Calculated properties

We ran r2SCAN+rVV10 on a lone Rh adatom at a step of Ag(100) whose edge runs along a close-packed row (remark: the adatom is metastable, as it's lower once it enters or rearranges the surface) and found that its dNN(Ag) at the step foot is 2.63 Å, its adatom Bader charge at the step's foot is -0.20 e and its magnitude of the Hirshfeld spin moment at the step's foot is 0.24 μB.